Computed values

Compound & Space group & System & Functional & Remark & Result \\
\hline
diffusion of the pair of substitutional Cu and a vacancy on N sites in bulk rock-salt TiN & - & - & RPBE & not checked against measurements & migration activation energy 2.56 eV \\
interstitial N at the metastable form of the coincidence interface of NiAl(110) with N-terminated wurtzite AlN(000-1) & - & one solute atom per 0.93 nm², matched at 8:11 surface cells, rotated by 12.4°, AlN strained by 3.7% and -2.7% & RPBE & the same calculation in r2SCAN missed its lab check; an idealized interface, with no sites tried inside the AlN; the clean interface may be only metastable; the conductor would break within itself first; the fracture surfaces are metastable; includes a transfer of charge that parted faces wouldn't have & Rice-Wang change in cleavage work per impurity atom (negative when embrittling), impurity left on the AlN side of the cleaved interface -0.92 eV \\
RuTiSi & Ima2 & r2SCAN structure, axes c < a < b & HSE06 & - & areal ballistic conductance for transport normal to the (111) plane 0.198 ×10¹⁵ S/m² \\
decomposition of adsorbed CCCCC to adsorbed CCC and adsorbed C2 on Al/Sc-terminated Al$_{3}$Sc(111) & - & - & harmonic transition-state theory on optB88-vdW//rev-vdW-DF2 & the same calculation in rev-vdW-DF2 missed its lab check on barriers; the surface itself rearranges & log₁₀ of the forward rate constant k$_{f}$ (s⁻¹) at 200 °C 1.3; log₁₀ of the forward rate constant k$_{f}$ (s⁻¹) at 300 °C 3.4; log₁₀ of the forward rate constant k$_{f}$ (s⁻¹) at 400 °C 4.8; log10(k$_{rev}$/s⁻¹) at 300 °C, per site at unit coverages 0.3 \\
bare Ru(0001) & - & bis(ethylcyclopentadienyl)ruthenium adsorbed on a full inhibitor layer of pyridine (bound by pyridine → pyridine*; 2.5 per nm²), less one molecule per cell,, 1.57 nm² cell & rev-vdW-DF2//r2SCAN+rVV10 & not checked against measurements & ΔE$_{ads}$ for the molecularly adsorbed state (negative = stable) -1.06 eV \\
clean (001) surface of C54-TiSi$_{2}$ & - & reaction [C2H3O2]* + Ru(tmm)(CO)3 → [C2H3O2]Ru(tmm)(CO)2* + CO (Ru(tmm)(CO)3 = tricarbonyl(trimethylenemethane)ruthenium) at a full inhibitor layer of acetic acid (bound by AcOH → C2H3O2* + H*; 3.2 per nm²), 1.57 nm² cell, gas at 10 Pa & transition-state theory on r2SCAN+rVV10 & not checked against measurements; the slab has a lower form; with estimated vibrations & log10(net TOF / s⁻¹) at 150 °C, without competing reactions -16.4; log10(net TOF / s⁻¹) at 250 °C, without competing reactions -13.7; log10(net TOF / s⁻¹) at 350 °C, without competing reactions -11.8 \\
reaction Co(CH$_{3}$N(CH$_{2}$)CH$_{2}$CH$_{2}$N(CH$_{3}$)CH$_{3}$)* → Co* + CH$_{3}$N(CH$_{2}$)CH$_{2}$CH$_{2}$N(CH$_{3}$)CH$_{3}$* on Co/Si-terminated CoSi(100) & - & - & optB88-vdW//rev-vdW-DF2 & this method puts whole depositions too far uphill & energy of reaction with all species adsorbed separately 0.75 eV \\
Cl-covered fcc Al(111), 3.6 Cl atoms nm⁻², random deposition followed by annealing & - & mean of 2 samples, 111 Å² surface cell & PBEsol + Boltzmann transport & the same calculation in r2SCAN missed its lab check & 1 − p, with p the Fuchs specularity parameter (0 for specular reflection) 0.622; (ρ − ρ$_{bulk}$)·d per surface of a thick film 5.56 μΩ cm nm \\
amorphous In-Zn mixed oxide with a molar In-to-Zn ratio of 1:1 & - & Zn atom (neighbours O at 1.96, 1.97, 2.03, 2.09 and 2.35 Å; nearest metal Zn at 2.95 Å; 2.41 Å from the defect) at interstitial H (charge +1; as a hydroxyl; nearest metals Zn at 2.2 Å, Zn at 2.4 Å, Zn at 2.5 Å, In at 2.6 Å and In at 2.7 Å) & r2SCAN ΔSCF & not checked against measurements; a learned potential made the glass; includes a lasting rearrangement of the glass; without the cell's charged background, about 0.2 eV higher per unit of positive charge & Zn 2p chemical shift in binding energy, referenced to the average of all Zn sites in the defect-free film -0.21 eV \\
trigonal Te & - & Cl$_{\mathrm{Te}}$ defect & r2SCAN+rVV10 with HSE06 band edges & this method missed its lab check & highest thermodynamically stable charge state 1 e; lower limit of the stable charge states -1 e \\
quartz (SiO$_{2}$) & P3$_{2}$21 & nearest-neighbor N$_{\mathrm{O}}$–Ge$_{\mathrm{Si}}$ pair, charge 0, spin 1/2, about C1 symmetry, nucleus: N with 1 Si at 1.71 Å and 1 Ge at 1.80 Å, part of the defect and with the most spin & r2SCAN on HSE06 geometries & - & ¹⁴N nuclear quadrupole coupling constant 5.11 MHz; atomic spin population (Voronoi partitioning) 0.890 electrons \\
AlB2-type ScB$_{2}$ & P6/mmm & (11-20) top surface, current along [0001], single crystal with fully diffuse surfaces & r2SCAN + a Boltzmann size-effect model & not checked against measurements; its bulk resistivity comes from a calculation that missed its lab check & 295 K resistivity of a 5 nm-thick film 19.0 μΩ-cm; 295 K resistivity of a 10 nm-thick film 14.2 μΩ-cm; 295 K resistivity of a 20 nm-thick film 11.5 μΩ-cm \\
[GaF$_{6}$]³⁻(aq) & - & octahedral, singlet & B3LYP-D4/C-PCM with 12 explicit outer waters & - & average bond distance r(Ga–F) 1.931 Å; number of hydrogen bonds donated to outer-sphere water molecules 0.00; number of hydrogen bonds accepted from outer-sphere water molecules 11 \\
amorphous In-Zn mixed oxide with a molar In-to-Zn ratio of 1:2 & - & O atom (bonded to 1 In and 3 Zn; 2.94 Å from the defect) at an O vacancy (charge 0; the missing O was bonded to 2 In and 2 Zn; nearest metals In at 2.0 Å, Zn at 2.0 Å, Zn at 2.1 Å, In at 2.4 Å and Zn at 3.4 Å) & r2SCAN & not checked against measurements; a learned potential made the glass; it may ionize in a larger cell; with the core hole its sign may differ & initial-state oxygen 1s core-electron binding energy minus its mean value in the film without defects 0.54 eV; O 1s binding energy shift in the initial-state approximation, relative to the same atom without the defect 0.12 eV \\
the reaction CH3O* → CH3* + O* on Al-terminated Al3Ti(110) & - & - & rev-vdW-DF2 & - & TS C···O distance (bond cleavage) 2.12 Å; abs(ν$_{imag}$) at the TS, rigid slab 413 cm⁻¹; net adsorbate charge at the transition state from Bader analysis -1.42 e; ZPE correction to E$_{a}$,fwd -0.14 eV \\
gas-phase dissociation 4-ClC6H4NH2⁺ → C6H6N⁺ (SMILES Nc1cc[c]cc1) + Cl & - & parent molecule: 4-chloroaniline & ωB97M-V//ωB97X-D3(BJ) & not checked against measurements & E$_{diss}$ at 0 K 4.21 eV \\
CH$_{3}$C(CH)(CH$_{3}$)NH$_{2}$(ads) → CH$_{3}$C(C)(CH$_{3}$)NH$_{2}$(ads) + H(ads) on the Ni(111) surface & - & - & optB88-vdW//rev-vdW-DF2 & not checked against measurements & energy of reaction with all species adsorbed separately -0.25 eV \\
glassy HfSiO$_{4}$ & - & reaction Hf-O + H2 → Hf-H + H-O of one molecule with one Hf-O bond, at one 2.07 Å bond picked as typical, with the attacked Hf bonded to 6 O, and the leaving O to 1 Si and 2 Hf at angles of 100° and 141° to the bond, with the molecule beside it, before it reacts & r2SCAN+rVV10 & a learned potential made the glass & d(Hf–O) between the attacked and leaving atoms 2.07 Å; distance between the attacked Hf and the attacking H of the molecule 3.08 Å; distance between the molecule's attacking and transferred hydrogen atoms 0.74 Å; distance between the leaving O and the transferred H 3.24 Å \\
(CH$_{3}$)$_{3}$CN transfer from adsorbed MoO((CH$_{3}$)$_{3}$CN) to the Mo(110) surface (leaving adsorbed MoO) & - & - & harmonic transition-state theory on RPBE//rev-vdW-DF2 & a ligand is bound by another atom than usual; no saddle, and the path may rise further & log₁₀ of the forward rate constant k$_{f}$ (s⁻¹) at 200 °C 9.4; log₁₀ of the forward rate constant k$_{f}$ (s⁻¹) at 300 °C 10.0; log₁₀ of the forward rate constant k$_{f}$ (s⁻¹) at 400 °C 10.4 \\
the gas-phase dissociation TaF5(NHMe2) → TaF5 + HNMe2 & - & - & ωB97M-V//ωB97X-D3(BJ) & not checked against measurements & ΔE$_{diss}$(0 K) 1.54 eV \\
interstitial O in amorphous In-Zn oxide (In:Zn = 1:3) & - & at a site where it rests at charge 0 as a peroxide ion, with O bonded to Zn at 1.94 Å, In at 2.17 Å, and O bonded to Zn at 1.98 Å, In at 2.24 Å, In at 2.63 Å & HISS & a learned potential made the glass; not checked against measurements, and a related check on crystals missed; a single hole may be bound too weakly; one site in one model & (0/−) defect level below the bottom of the conduction band 0.55 eV; (0/−) defect level above the top of the valence band 2.47 eV \\
a-InGaZnO$_{4}$ obtained at a quenching rate of 270 K ps⁻¹ & - & O atom (bonded to 1 Ga and 3 Zn; 3.29 Å from the defect) at interstitial H (charge -1; as a hydroxyl; nearest metals Ga at 2.2 Å, Ga at 2.3 Å, Ga at 2.6 Å, Zn at 2.7 Å and Ga at 2.8 Å) & LAK on r2SCAN geometries & such values missed their lab check; a learned potential made the glass; metals trap two of the electrons, and in HSE06 such forms are almost never as stable as charge +1; includes a lasting rearrangement of the glass & ¹⁷O QCC (C_Q) 2.39 MHz \\
NbOI$_{2}$-structured NbOI$_{2}$ in the monolayer limit & - & at +2% biaxial strain, uniform polarization reversal at fixed lattice & PBEsol & not checked against measurements & switching barrier 30.12 meV per 8-atom cell \\
SiCl$_{2}$SiCl$_{3}$* → SiCl$_{3}$* + SiCl$_{2}$* on the Si-terminated TiSi(210) surface (b < c < a) & - & - & harmonic transition-state theory on r2SCAN+rVV10//rev-vdW-DF2 & the same calculation in rev-vdW-DF2 missed its lab check on barriers; an earlier saddle may be higher & log₁₀ of the forward rate constant k$_{f}$ (s⁻¹) at 200 °C 5.8; log₁₀ of the forward rate constant k$_{f}$ (s⁻¹) at 300 °C 6.9; log₁₀ of the forward rate constant k$_{f}$ (s⁻¹) at 400 °C 7.7; log10(k$_{rev}$/s⁻¹) at 300 °C, per site at unit coverages 3.1 \\
aqueous Ge-O scission with HF as the etching species (Ge(OGeH$_{3}$)(OH)$_{2}$-OGeH$_{3}$ cluster for GeO$_{2}$) & - & 3 further explicit waters, etchant at 1 mol/L, associative path & r2SCAN-D4/SMD//B3LYP-D4 & this method missed its lab check & Gibbs free energy barrier at 25 °C (largest rise from the reactants or any preceding minimum) 31.9 kJ/mol; log10 of the Eyring rate constant per bond (s⁻¹) at 25 °C and 1 M etchant 7.2 \\
NH$_{3}$-assisted hydrolysis of the Si–O bond in the SiO$_{2}$ cluster model Si(OH)F$_{2}$-OSiH$_{3}$ in aqueous solution & - & 3 further explicit waters, etchant at 1 mol/L, associative path & ωB97M-V/SMD//B3LYP-D4 & this method missed its lab check & electronic energy of the reactant complex relative to the isolated reactants -69.8 kJ/mol; ΔE$_{el}$(separated reactants → TS1, Si–O formation + H transfer) -34.9 kJ/mol; ΔE$_{el}$(separated reactants → intermediate adduct) -102.6 kJ/mol; electronic energy ΔE of the second TS (rupture of the Si–O bond) measured from the separated reactants -33.0 kJ/mol; electronic energy of the exit-channel complex relative to the separated-reactant asymptote -62.2 kJ/mol \\
amorphous phase of In-Ga-Zn-O with 1:3:6 cation stoichiometry & - & Zn atom (bonded to 4 O; 3.98 Å from the defect) at interstitial H (charge -1; as H on metal; nearest metals Ga at 1.6 Å, Zn at 1.9 Å, Ga at 2.5 Å, Zn at 3.2 Å and Zn at 3.5 Å) & LAK on r2SCAN geometries & such values missed their lab check; a learned potential made the glass; usually not the lowest form at this charge; the sign means little, as η is near 1 & electric quadrupole interaction constant C_Q(⁶⁷Zn) 14.0 MHz \\
loss of H⁺ from gas-phase IrH(PF$_{3}$)$_{4}$⁺ leaving neutral Ir(PF$_{3}$)$_{4}$ & - & - & ωB97M-V//ωB97X-D3(BJ) & not checked against measurements & E$_{diss}$ at 0 K 8.84 eV \\
amorphous phase of In-Ga-Zn-O with 4:1:1 cation stoichiometry & - & In atom (neighbours O at 2.08, 2.12, 2.22, 2.27 and 2.32 Å; nearest metal In at 2.83 Å; 1.8 Å from the defect) with the most spin in its sphere at an O vacancy (charge +1; the missing O was bonded to 3 In; nearest metals In at 1.8 Å, In at 2.3 Å, In at 2.7 Å, In at 3.8 Å and In at 3.9 Å) & LAK on r2SCAN geometries & not checked against measurements; a learned potential made the glass; it may ionize in a larger cell; the isotropic part lacks core polarization; this form is never the stable one in HSE06 & isotropic hyperfine constant A$_{iso}$ of ¹¹⁵In 1669 MHz; A$_{min}$(¹¹⁵In) (hyperfine principal value of smallest magnitude) 1617 MHz; ¹¹⁵In hyperfine coupling tensor principal component (intermediate in magnitude) 1619 MHz; strongest principal hyperfine coupling to the indium-115 nucleus 1773 MHz \\
ZrHfO$_{4}$ & Pc & Cu$_{\mathrm{Hf}}$ defect, polar orthorhombic phase, Hf and Zr in alternate (001) planes, charge -2, spin 1/2, about C1 symmetry, nucleus: Cu with 5 O at 1.99 to 2.21 Å, part of the defect and with the most spin & DD-PBE0 on HSE06 geometries & transition-metal guests' couplings missed their lab check; much of the isotropic part may be the PAW potential's error; the orbital term is left out, and may be large & ⁶³Cu isotropic hyperfine constant -281 MHz \\
GeO⁻ formation by electron attachment to gas-phase GeOF with loss of a neutral fluorine atom & - & - & CCSD(T)//ωB97X-D3(BJ) & not checked against measurements & thermodynamic threshold energy at 0 K 2.28 eV \\
gaseous TaMe⁻ & - & quartet, anion of: methyltantalum & B2GP-PLYP-D3(BJ)//ωB97X-D3(BJ) & the doublet is spin-contaminated, so the true gap may differ much & ΔE$_{elec}$ (doublet − quartet) 0.58 eV \\